Calculated properties

YNi4B (P6/mmm), +3% uniaxial strain along [11-20], other dimensions held
functional: PBEsol
mean NN distance: 2.231 Å
shortest Y–neighbor distance in the first coordination shell: 2.826 Å
largest Y–ligand distance in the first coordination shell: 3.434 Å

TiWO₅ (I4mm), keeping the HfWO₅ lattice
functional: PBEsol
mean NN distance: 1.895 Å
avg. NN distance at the Ti site (5 neighbors): 1.961 Å

Ruddlesden–Popper Sr₃Co₂O₅Cl₂, uniaxial [110] strain of +1.5%, laterally clamped
functional: PBE+D3(BJ)
mean NN distance: 2.252 Å
shortest Co–neighbor distance in the first coordination shell: 1.834 Å
largest Co–ligand distance in the first coordination shell: 1.949 Å

cubic perovskite PbZrO₃, keeping the BaZrO₃ lattice
functional: PBEsol
mean NN distance: 2.269 Å
avg. NN distance at the Pb site (12 neighbors): 2.963 Å

WSSe (P3m1), +2.4% biaxial strain in (0001), no Poisson relaxation
functional: PBE+D3(BJ)
mean NN distance: 2.478 Å
shortest S–neighbor distance in the first coordination shell: 2.430 Å
largest S–ligand distance in the first coordination shell: 2.440 Å

BiSbSeTe₂, atomically thin sheet, in-plane εxx = εyy = +2%
functional: PBEsol
mean NN distance: 3.011 Å
out-of-plane distance between the outermost atoms: 6.962 Å
shortest Bi–neighbor distance in the first coordination shell: 3.034 Å
largest Bi–ligand distance in the first coordination shell: 3.074 Å

FeCo₂Pt (P2/m), +3.38% shear, axes [010] and [100]
functional: PBEsol
mean NN distance: 2.526 Å
shortest Co–neighbor distance in the first coordination shell: 2.526 Å
largest Co–ligand distance in the first coordination shell: 2.611 Å

MnFeCo2Ni4 (Pmm2), +1% uniaxial strain along [001], other dimensions held
functional: PBEsol
mean NN distance: 2.457 Å
shortest Co–neighbor distance in the first coordination shell: 2.454 Å
largest Co–ligand distance in the first coordination shell: 2.498 Å

AlBCSe (P3m1), on the lattice of AlBCS
functional: rVV10
mean NN distance: 2.072 Å
avg. NN distance at the Se site (3 neighbors): 2.584 Å

Ba₃Sc₂S₆ (I4/mmm), keeping the Ba₃Y₂S₆ lattice
functional: PBEsol
mean NN distance: 2.679 Å
avg. NN distance at the Sc site (5 neighbors): 2.554 Å

Cd4Ga2O7 (P63/mmc), on the lattice of Cu4Ga2O7
functional: PBEsol
mean NN distance: 1.925 Å
avg. NN distance at the Cd site (4 neighbors): 2.002 Å

GeSe2, sheet, +1.6% biaxial strain in its plane
functional: PBEsol
mean NN distance: 2.569 Å
out-of-plane distance between the outermost atoms: 2.993 Å
shortest Se–neighbor distance in the first coordination shell: 2.569 Å
largest Se–ligand distance in the first coordination shell: 2.569 Å

NbBr₄ (C2/m), +4.5% biaxial strain in (100), no Poisson relaxation
functional: r2SCAN+D3(BJ)
mean NN distance: 2.544 Å
shortest Br–neighbor distance in the first coordination shell: 2.465 Å
largest Br–ligand distance in the first coordination shell: 2.743 Å

Nb2CN (P4/mmm), +1% biaxial strain in the (001) plane, other dimensions held
functional: r2SCAN
mean NN distance: 2.222 Å
shortest C–neighbor distance in the first coordination shell: 2.222 Å
largest C–ligand distance in the first coordination shell: 2.246 Å

Pb₂FeNbO₆ (P4/mmm), keeping the Ba₂FeNbO₆ lattice
functional: PBEsol
mean NN distance: 2.134 Å
avg. NN distance at the Pb site (12 neighbors): 2.867 Å

Ga₂Al₂SiO₈ (C2/m), +1.6% biaxial strain in (001), no Poisson relaxation
functional: PBE
mean NN distance: 1.845 Å
shortest Al–neighbor distance in the first coordination shell: 1.888 Å
largest Al–ligand distance in the first coordination shell: 2.043 Å

corundum-type In2O3 (R-3c), +3.6% biaxial strain in the (0001) plane, other dimensions held
functional: PBE
mean NN distance: 2.219 Å
shortest O–neighbor distance in the first coordination shell: 2.219 Å
largest O–ligand distance in the first coordination shell: 2.339 Å

Sn2CSi5 (Cmm2), -3% uniaxial strain along [100], other dimensions held
functional: PBEsol
mean NN distance: 2.171 Å
shortest C–neighbor distance in the first coordination shell: 1.946 Å
largest C–ligand distance in the first coordination shell: 1.946 Å

TaZrS₄ (P6̄m2), keeping the TaMoS₄ lattice
functional: PBE+D3(BJ)
mean NN distance: 2.472 Å
avg. NN distance at the Zr site (6 neighbors): 2.494 Å

MoNi₃ (Pmmn), +0.75% shear, axes [010] and [001]
functional: PBEsol
mean NN distance: 2.475 Å
shortest Ni–neighbor distance in the first coordination shell: 2.468 Å
largest Ni–ligand distance in the first coordination shell: 2.560 Å

Tl2SnF6 (P-3m1), on the lattice of Cs2SnF6
functional: PBE
remark: doubtful
mean NN distance: 2.270 Å

RuPd₄AlI₂, atomically thin sheet, in-plane εxx = εyy = +3%
functional: PBE
mean NN distance: 2.719 Å
out-of-plane distance between the outermost atoms: 7.406 Å
shortest Ru–neighbor distance in the first coordination shell: 2.680 Å
largest Ru–ligand distance in the first coordination shell: 2.888 Å

PbTaO3Se (Amm2), on the lattice of PbRuO3Se
functional: PBEsol
mean NN distance: 2.106 Å
avg. NN distance at the Ta site (4 neighbors): 1.936 Å

Al2TaNbO8 (Cm), +3.6% biaxial strain in the (001) plane, other dimensions held
functional: PBEsol
mean NN distance: 1.891 Å
shortest Ta–neighbor distance in the first coordination shell: 1.821 Å
largest Ta–ligand distance in the first coordination shell: 2.259 Å

Ba₃W₂O₉ (R3̄c), +2.25% shear, axes [11̄00] and [0001]
functional: LDA
mean NN distance: 2.075 Å
shortest O–neighbor distance in the first coordination shell: 1.816 Å
largest O–ligand distance in the first coordination shell: 2.075 Å

Pt₈Ge₃Si₅ (Pm), +1% biaxial strain in (001), no Poisson relaxation
functional: PBEsol
mean NN distance: 2.452 Å
shortest Ge–neighbor distance in the first coordination shell: 2.495 Å
largest Ge–ligand distance in the first coordination shell: 2.978 Å

RbIF₂ (R3̄m), keeping the CsIF₂ lattice
functional: PBEsol
mean NN distance: 2.329 Å
avg. NN distance at the Rb site (2 neighbors): 2.980 Å

Ga₄Sb₃P (P4̄3m), keeping the In₄Sb₃P lattice
functional: PBEsol
mean NN distance: 2.686 Å
avg. NN distance at the Ga site (4 neighbors): 2.757 Å

Fe4GeSi3 (R3), +2% biaxial strain in the (0001) plane, other dimensions held
functional: PBEsol
mean NN distance: 2.312 Å
shortest Fe–neighbor distance in the first coordination shell: 2.309 Å
largest Fe–ligand distance in the first coordination shell: 2.805 Å

B2 RuAl (Pm-3m), +1.6% uniaxial strain along [001], other dimensions held
functional: PBEsol
mean NN distance: 2.591 Å
shortest Al–neighbor distance in the first coordination shell: 2.591 Å
largest Al–ligand distance in the first coordination shell: 2.591 Å

1T-PtSe₂, +3% biaxial strain in (0001), no Poisson relaxation
functional: PBE+D3(BJ)
mean NN distance: 2.559 Å
shortest Se–neighbor distance in the first coordination shell: 2.559 Å
largest Se–ligand distance in the first coordination shell: 2.559 Å

Na₃AgO₃ (P4₂/mnm), keeping the Na₃CuO₃ lattice
functional: PBEsol
mean NN distance: 2.085 Å
avg. NN distance at the Ag site (4 neighbors): 1.996 Å